Computed values

## Ni51Cu30P19 glass
r2SCAN results
remark: a learned potential made the glass; this method failed its lab check
total thermal conductivity (600 K): 11.8 W/(m K)

## W67B33 glass
r2SCAN results
remark: a learned potential made the glass; this method failed its lab check
total thermal conductivity (100 K): 1.97 W/(m K)
total thermal conductivity (150 K): 2.78 W/(m K)
total thermal conductivity (200 K): 3.54 W/(m K)
total thermal conductivity (250 K): 4.27 W/(m K)
total thermal conductivity (400 K): 6.47 W/(m K)
total thermal conductivity (500 K): 7.97 W/(m K)

## W68Al14Zr6B12 glass
r2SCAN results
remark: a learned potential made the glass; this method failed its lab check
total thermal conductivity (600 K): 9.14 W/(m K)

## Ni64Zr19Ti17 glass
r2SCAN results
remark: a learned potential made the glass; some cells are partly ordered; this method failed its lab check
total thermal conductivity (100 K): 1.99 W/(m K)
total thermal conductivity (150 K): 2.82 W/(m K)
total thermal conductivity (200 K): 3.60 W/(m K)
total thermal conductivity (250 K): 4.35 W/(m K)
total thermal conductivity (400 K): 6.53 W/(m K)
total thermal conductivity (500 K): 7.96 W/(m K)

## Zr55Cu30Al10Ni5 glass
r2SCAN results
remark: a learned potential made the glass; this method failed its lab check
total thermal conductivity (100 K): 1.87 W/(m K)
total thermal conductivity (150 K): 2.63 W/(m K)
total thermal conductivity (200 K): 3.36 W/(m K)
total thermal conductivity (250 K): 4.08 W/(m K)
total thermal conductivity (400 K): 6.26 W/(m K)
total thermal conductivity (500 K): 7.75 W/(m K)

## Ni56Ta28P16 glass
r2SCAN results
remark: a learned potential made the glass; this method failed its lab check
total thermal conductivity (600 K): 8.25 W/(m K)

## W79B21 glass
r2SCAN results
remark: a learned potential made the glass; this method failed its lab check
total thermal conductivity (100 K): 2.02 W/(m K)
total thermal conductivity (150 K): 2.85 W/(m K)
total thermal conductivity (200 K): 3.64 W/(m K)
total thermal conductivity (250 K): 4.43 W/(m K)
total thermal conductivity (400 K): 6.84 W/(m K)
total thermal conductivity (500 K): 8.49 W/(m K)

## amorphous Ni52B40P8
r2SCAN results
remark: a learned potential made the glass; this method failed its lab check
total thermal conductivity (100 K): 1.76 W/(m K)
total thermal conductivity (150 K): 2.51 W/(m K)
total thermal conductivity (200 K): 3.20 W/(m K)
total thermal conductivity (250 K): 3.84 W/(m K)
total thermal conductivity (400 K): 5.75 W/(m K)
total thermal conductivity (500 K): 7.03 W/(m K)

## W50Ir40Au10 glass (at.%)
r2SCAN results
remark: a learned potential made the glass; some cells are partly ordered; this method failed its lab check
total thermal conductivity (600 K): 10.1 W/(m K)

## W64B36 glass
r2SCAN results
remark: a learned potential made the glass; this method failed its lab check
total thermal conductivity (600 K): 9.62 W/(m K)

## W76Zr24 glass
r2SCAN results
remark: a learned potential made the glass; some cells are partly ordered; this method failed its lab check
total thermal conductivity (100 K): 2.11 W/(m K)
total thermal conductivity (150 K): 2.99 W/(m K)
total thermal conductivity (200 K): 3.85 W/(m K)
total thermal conductivity (250 K): 4.70 W/(m K)
total thermal conductivity (400 K): 7.27 W/(m K)
total thermal conductivity (500 K): 9.01 W/(m K)